Calculated properties

Calculations on Mg in place of Ga at the 180° domain wall on (10-10) in wurtzite GaN (the zigzag inversion boundary IDB*, charge -1, one defect per 99 Å² of wall, wall moving held flat) with r2SCAN on r2SCAN+rVV10 geometries (remark: not checked against measurements; uncorrected for its images' field, which can attract the wall) yield a barrier to the wall stepping through the defect in the more favourable direction of 3.366 eV, an E$_{a}$ for the wall step through the defect, harder direction of 3.555 eV, an overall energy barrier for the domain wall to pass the defect, easier direction of 3.536 eV and an overall barrier to wall passage through the defect, higher-barrier direction of 3.555 eV.

With LDA on r2SCAN+rVV10 geometries, we obtain for N substituting for O at the 180° domain wall on (010) in ferroelectric orthorhombic (Pca2_1) HfO$_{2}$ (locally Pbca boundary, tetragonal motif reversed, polar layers not offset, defect with charge -1 at (0.25, 0.25, 0.25) in the paraelectric parent cell, O site in 4-fold coordination, 53 Å² of boundary per defect, boundary motion via O ions crossing the metal-atom plane) (remark: not checked against measurements; uncorrected for its images' field, which can attract the wall) a barrier to the wall stepping through the defect in the more favourable direction of 0.865 eV, an E$_{a}$ for the wall step through the defect, harder direction of 0.879 eV, an overall energy barrier for the domain wall to pass the defect, easier direction of 0.943 eV and an overall barrier to wall passage through the defect, higher-barrier direction of 0.948 eV.

With LDA on r2SCAN+rVV10 geometries, we obtain for P substituting for N at the 180° domain wall on (21$\bar{3}$0) in wurtzite AlN (array of kinks spaced 2.5 cells apart on an IDB*, wall moves as the kinks move, defect of charge 0, wall area 82 Å²/defect) (remark: not checked against measurements) a barrier to the wall stepping through the defect in the more favourable direction of 0.773 eV, an E$_{a}$ for the wall step through the defect, harder direction of 0.789 eV, an overall energy barrier for the domain wall to pass the defect, easier direction of 1.183 eV, an overall barrier to wall passage through the defect, higher-barrier direction of 1.222 eV and a ΔE‡ for motion of the undefected domain wall, same area of wall of 0.976 eV.

With PBEsol on r2SCAN+rVV10 geometries, we obtain for tetragonal PbTiO$_{3}$, 180° DW, (100) wall plane, V_O at the wall (coherently strained on SrTiO$_{3}$, defect in the +2 charge state at (0.5, 0, 0.5) of the non-polar reference cell, areal defect density on the wall 1/65 Å⁻², flat-wall migration) (remark: not checked against measurements; uncorrected for its images' field, which can attract the wall) a barrier to the wall stepping through the defect in the more favourable direction of 0.417 eV, an E$_{a}$ for the wall step through the defect, harder direction of 0.417 eV, an overall energy barrier for the domain wall to pass the defect, easier direction of 0.539 eV and an overall barrier to wall passage through the defect, higher-barrier direction of 0.539 eV.

Calculations on Hf substituting for Al at the 180° domain wall on (10$\bar{1}$0) in wurtzite AlN (IDB* in the zigzag orientation, +2% equibiaxial strain transverse to the polarization, +1 charge state, 93 Å² of boundary per defect, propagation restricted to a planar wall) with PBEsol on r2SCAN+rVV10 geometries (remark: not checked against measurements; uncorrected for its images' field, which can attract the wall) yield a barrier to the wall stepping through the defect in the more favourable direction of 2.044 eV, an E$_{a}$ for the wall step through the defect, harder direction of 2.079 eV, an overall energy barrier for the domain wall to pass the defect, easier direction of 2.362 eV and an overall barrier to wall passage through the defect, higher-barrier direction of 2.403 eV.

Calculations on Sn_Ti at the 180° (100) domain wall in tetragonal PbTiO$_{3}$ (coherently strained on SrTiO$_{3}$, defect in the 0 charge state at (0.5, 0.5, 0.5) of the non-polar reference cell, areal defect density on the wall 1/65 Å⁻², flat-wall migration) with PBEsol on r2SCAN+rVV10 geometries (remark: not checked against measurements) yield a barrier to the wall stepping through the defect in the more favourable direction of 0.196 eV, an E$_{a}$ for the wall step through the defect, harder direction of 0.196 eV, an overall energy barrier for the domain wall to pass the defect, easier direction of 0.415 eV, an overall barrier to wall passage through the defect, higher-barrier direction of 0.416 eV and a ΔE‡ for motion of the undefected domain wall, same area of wall of 0.317 eV.

Calculations on polar orthorhombic Pca2₁ Hf$_{0.5}$Zr$_{0.5}$O$_{2}$ with an O vacancy at the 180° domain wall on (010) (with the tetragonal pattern reversed and the polar layers in register, which is locally Pbca, cations ordered in planes that alternate along c, at +1% biaxial strain across the polar axis, charge +2, defect at (0.25, 0.75, 0.25) of the non-polar parent's cell, 3-fold O site, one defect per 53 Å² of wall, wall moving with oxygen crossing the cation plane) with LDA on r2SCAN+rVV10 geometries (remark: not checked against measurements; uncorrected for its images' field, which can attract the wall) yield a barrier to the wall stepping through the defect in the more favourable direction of 0.955 eV, an E$_{a}$ for the wall step through the defect, harder direction of 1.083 eV, an overall energy barrier for the domain wall to pass the defect, easier direction of 1.112 eV and an overall barrier to wall passage through the defect, higher-barrier direction of 1.113 eV.

Calculations on an Sc_Ga + O_N complex at the (21$\bar{3}$0)-plane 180° domain wall in wurtzite GaN (stepped IDB* (a kink each 2½ cells), propagating through movement of those kinks, net defect charge +1, defect coordinates (0.333, 0.667, 0) and (0.333, 0.667, -0.5) referred to the cell of the nonpolar parent phase, one defect in each 87 Å² of wall) with HSE06 on r2SCAN+rVV10 geometries (remark: not checked against measurements; uncorrected for its images' field, which can attract the wall) yield a barrier to the wall stepping through the defect in the more favourable direction of 0.722 eV, an E$_{a}$ for the wall step through the defect, harder direction of 0.897 eV, an overall energy barrier for the domain wall to pass the defect, easier direction of 1.289 eV and an overall barrier to wall passage through the defect, higher-barrier direction of 1.530 eV.

Calculations on an Sc_Al + O_N complex at the (10$\bar{1}$0)-plane 180° domain wall in wurtzite AlN (zigzag inversion domain boundary (IDB*), charge state q = +1, defect at fractional coordinates (0.333, 0.667, 0) and (0.667, 0.333, 0) of the non-polar parent cell, one defect per 93 Å² of wall, planar wall motion) with LDA on r2SCAN+rVV10 geometries (remark: not checked against measurements; uncorrected for its images' field, which can attract the wall) yield a barrier to the wall stepping through the defect in the more favourable direction of 2.391 eV, an E$_{a}$ for the wall step through the defect, harder direction of 2.394 eV, an overall energy barrier for the domain wall to pass the defect, easier direction of 3.091 eV and an overall barrier to wall passage through the defect, higher-barrier direction of 3.146 eV.

Calculations on As in place of N at the 180° domain wall on (21-30) in wurtzite AlN (an IDB* with a kink every 2½ cells, whose step moves those kinks, charge 0, one defect per 82 Å² of wall) with HSE06 on r2SCAN+rVV10 geometries (remark: not checked against measurements) yield a barrier to the wall stepping through the defect in the more favourable direction of 0.791 eV, an E$_{a}$ for the wall step through the defect, harder direction of 0.813 eV, an overall energy barrier for the domain wall to pass the defect, easier direction of 1.241 eV, an overall barrier to wall passage through the defect, higher-barrier direction of 1.289 eV and a ΔE‡ for motion of the undefected domain wall, same area of wall of 1.011 eV.

Calculations on Zr in place of Hf at the 180° domain wall on (010) in polar orthorhombic (Pca21) HfO2 (with the tetragonal pattern reversed and the polar layers in register, which is locally Pbca, at -2% biaxial strain across the polar axis, charge 0, defect at (0, 0, 0) of the non-polar parent's cell, one defect per 52 Å² of wall, wall moving with oxygen crossing the cation plane) with LDA on r2SCAN+rVV10 geometries (remark: not checked against measurements) yield a barrier to the wall stepping through the defect in the more favourable direction of 0.774 eV, an E$_{a}$ for the wall step through the defect, harder direction of 0.783 eV, an overall energy barrier for the domain wall to pass the defect, easier direction of 0.785 eV, an overall barrier to wall passage through the defect, higher-barrier direction of 0.785 eV and a ΔE‡ for motion of the undefected domain wall, same area of wall of 0.775 eV.

With PBEsol on r2SCAN+rVV10 geometries, we obtain for Ta in place of Hf paired with N in place of O at the 180° domain wall on (010) in polar orthorhombic (Pca21) Hf0.5Zr0.5O2 (with tetragonal displacements inverted across the wall and no slip of the polar layers, giving local Pbca order, alternating cation planes normal to c, defect associate of charge 0 occupying (0, 0, 0) and (0.25, -0.25, -0.25) in reduced coordinates of the nonpolar parent, 3-fold oxygen site, 53 Å² of wall per associate, wall motion taking oxygen across the cation plane) (remark: not checked against measurements) a barrier to the wall stepping through the defect in the more favourable direction of 0.730 eV, an E$_{a}$ for the wall step through the defect, harder direction of 1.002 eV, an overall energy barrier for the domain wall to pass the defect, easier direction of 0.736 eV, an overall barrier to wall passage through the defect, higher-barrier direction of 1.062 eV and a ΔE‡ for motion of the undefected domain wall, same area of wall of 0.729 eV.

Calculations on S substituting for O at the 180° domain wall on (21$\bar{3}$0) in wurtzite ZnO (array of kinks spaced 2.5 cells apart on an IDB*, wall moves as the kinks move, defect of charge 0, wall area 89 Å²/defect) with LDA on r2SCAN+rVV10 geometries (remark: not checked against measurements) yield a barrier to the wall stepping through the defect in the more favourable direction of 0.412 eV, an E$_{a}$ for the wall step through the defect, harder direction of 0.417 eV, an overall energy barrier for the domain wall to pass the defect, easier direction of 0.558 eV, an overall barrier to wall passage through the defect, higher-barrier direction of 0.573 eV and a ΔE‡ for motion of the undefected domain wall, same area of wall of 0.524 eV.

With r2SCAN on r2SCAN+rVV10 geometries, we obtain for Nb_Ti at the 180° (100) domain wall in tetragonal BaTiO$_{3}$ (coherently strained on SrTiO$_{3}$, defect in the +1 charge state at (0.5, 0.5, 0.5) of the non-polar reference cell, areal defect density on the wall 1/65 Å⁻², flat-wall migration) (remark: not checked against measurements; uncorrected for its images' field, which can attract the wall) a barrier to the wall stepping through the defect in the more favourable direction of 0.232 eV, an E$_{a}$ for the wall step through the defect, harder direction of 0.232 eV, an overall energy barrier for the domain wall to pass the defect, easier direction of 0.315 eV and an overall barrier to wall passage through the defect, higher-barrier direction of 0.315 eV.

With r2SCAN+rVV10, we obtain for polar orthorhombic Pca2₁ HfO$_{2}$ with an O vacancy at the 180° domain wall on (100) (with the tetragonal pattern reversed and the polar layers in register, charge 0, defect at (0.25, 0.25, 0.25) of the non-polar parent's cell, 4-fold O site, one defect per 51 Å² of wall, wall moving with oxygen crossing the cation plane) (remark: not checked against measurements) a barrier to the wall stepping through the defect in the more favourable direction of 0.072 eV, an E$_{a}$ for the wall step through the defect, harder direction of 0.243 eV, an overall energy barrier for the domain wall to pass the defect, easier direction of 0.243 eV, an overall barrier to wall passage through the defect, higher-barrier direction of 0.243 eV and a ΔE‡ for motion of the undefected domain wall, same area of wall of 0.097 eV.

With PBEsol on r2SCAN+rVV10 geometries, we obtain for interstitial H in the +1 charge state bonded to O at a (10$\bar{1}$0) 180° domain wall in wurtzite-phase ZnO (IDB* (zigzag) domain wall, total defect charge q = +1, one per 101 Å² of wall area, no bowing or kinks during wall motion) (remark: not checked against measurements; the defect partly reverses its neighbours; uncorrected for its images' field, which can attract the wall) a barrier to the wall stepping through the defect in the more favourable direction of 0.879 eV, an E$_{a}$ for the wall step through the defect, harder direction of 1.295 eV, an overall energy barrier for the domain wall to pass the defect, easier direction of 1.825 eV and an overall barrier to wall passage through the defect, higher-barrier direction of 1.832 eV.

With LDA on r2SCAN+rVV10 geometries, we obtain for Nd substituting for Al at the 180° domain wall on (10$\bar{1}$0) in wurtzite AlN (IDB* (zigzag) domain wall, total defect charge q = 0, one per 93 Å² of wall area, no bowing or kinks during wall motion) (remark: not checked against measurements) a barrier to the wall stepping through the defect in the more favourable direction of 3.219 eV, an E$_{a}$ for the wall step through the defect, harder direction of 3.297 eV, an overall energy barrier for the domain wall to pass the defect, easier direction of 3.322 eV, an overall barrier to wall passage through the defect, higher-barrier direction of 3.357 eV and a ΔE‡ for motion of the undefected domain wall, same area of wall of 2.976 eV.

With r2SCAN on r2SCAN+rVV10 geometries, we obtain for Ca substituting for Ga at the 180° domain wall on (21$\bar{3}$0) in wurtzite GaN (array of kinks spaced 2.5 cells apart on an IDB*, wall moves as the kinks move, defect of charge -1, wall area 87 Å²/defect) (remark: not checked against measurements; uncorrected for its images' field, which can attract the wall) a barrier to the wall stepping through the defect in the more favourable direction of 0.887 eV, an E$_{a}$ for the wall step through the defect, harder direction of 0.902 eV, an overall energy barrier for the domain wall to pass the defect, easier direction of 1.384 eV and an overall barrier to wall passage through the defect, higher-barrier direction of 1.452 eV.

With HSE06 on r2SCAN+rVV10 geometries, we obtain for Ga substituting for Al at the 180° domain wall on (10$\bar{1}$0) in wurtzite AlN (IDB* (zigzag) domain wall, total defect charge q = 0, one per 185 Å² of wall area, no bowing or kinks during wall motion) (remark: not checked against measurements) a barrier to the wall stepping through the defect in the more favourable direction of 5.989 eV, an E$_{a}$ for the wall step through the defect, harder direction of 6.006 eV, an overall energy barrier for the domain wall to pass the defect, easier direction of 6.052 eV, an overall barrier to wall passage through the defect, higher-barrier direction of 6.053 eV and a ΔE‡ for motion of the undefected domain wall, same area of wall of 5.947 eV.

Calculations on B substituting for Al at the 180° domain wall on (11$\bar{2}$0) in wurtzite AlN (a-plane (armchair) inversion domain boundary, q = 0, one defect in every 107 Å² of boundary, no bowing during motion) with r2SCAN on r2SCAN+rVV10 geometries (remark: not checked against measurements) yield a barrier to the wall stepping through the defect in the more favourable direction of 2.004 eV, an E$_{a}$ for the wall step through the defect, harder direction of 2.004 eV, an overall energy barrier for the domain wall to pass the defect, easier direction of 2.267 eV, an overall barrier to wall passage through the defect, higher-barrier direction of 2.267 eV and a ΔE‡ for motion of the undefected domain wall, same area of wall of 2.048 eV.

With r2SCAN on r2SCAN+rVV10 geometries, we obtain for Ti substituting for Al at the 180° domain wall on (10$\bar{1}$0) in wurtzite AlN (IDB* (zigzag) domain wall, total defect charge q = +1, one per 93 Å² of wall area, no bowing or kinks during wall motion) (remark: not checked against measurements; uncorrected for its images' field, which can attract the wall) a barrier to the wall stepping through the defect in the more favourable direction of 2.826 eV, an E$_{a}$ for the wall step through the defect, harder direction of 2.860 eV, an overall energy barrier for the domain wall to pass the defect, easier direction of 3.184 eV and an overall barrier to wall passage through the defect, higher-barrier direction of 3.226 eV.

Calculations on N in place of O at the 180° domain wall on (100) in polar orthorhombic (Pca21) Hf0.5Zr0.5O2 (with the tetragonal pattern kept and the polar layers in register, cations ordered in planes that alternate along c, charge -1, defect at (0.25, 0.75, 0.25) of the non-polar parent's cell, 3-fold O site, one defect per 51 Å² of wall, wall moving with oxygen staying in its cation tetrahedron) with r2SCAN+rVV10 (remark: not checked against measurements; the fixed cell favours places midway through a step; depends on the cell's width; uncorrected for its images' field, which can attract the wall) yield a barrier to the wall stepping through the defect in the more favourable direction of 0.220 eV, an E$_{a}$ for the wall step through the defect, harder direction of 0.339 eV, an overall energy barrier for the domain wall to pass the defect, easier direction of 0.364 eV and an overall barrier to wall passage through the defect, higher-barrier direction of 0.404 eV.

Calculations on La substituting for Hf at the 180° domain wall on (010) in ferroelectric orthorhombic (Pca2_1) HfO$_{2}$ (tetragonal mode in antiphase across the wall, in-register polar layers (Pbca-like), -1 charge state, defect position (0, 0, 0) in nonpolar parent cell units, one defect every 53 Å² of wall, wall motion via oxygen crossing the cation layer) with PBEsol on r2SCAN+rVV10 geometries (remark: not checked against measurements; uncorrected for its images' field, which can attract the wall) yield a barrier to the wall stepping through the defect in the more favourable direction of 0.793 eV, an E$_{a}$ for the wall step through the defect, harder direction of 0.880 eV, an overall energy barrier for the domain wall to pass the defect, easier direction of 0.931 eV and an overall barrier to wall passage through the defect, higher-barrier direction of 1.003 eV.

Calculations on O substituting for N at the 180° domain wall on (10$\bar{1}$0) in wurtzite GaN (IDB* (zigzag) domain wall, total defect charge q = +1, one per 99 Å² of wall area, no bowing or kinks during wall motion) with PBEsol on r2SCAN+rVV10 geometries (remark: not checked against measurements; the path didn't fully converge; uncorrected for its images' field, which can attract the wall) yield a barrier to the wall stepping through the defect in the more favourable direction of 2.992 eV, an E$_{a}$ for the wall step through the defect, harder direction of 3.254 eV, an overall energy barrier for the domain wall to pass the defect, easier direction of 3.498 eV and an overall barrier to wall passage through the defect, higher-barrier direction of 3.507 eV.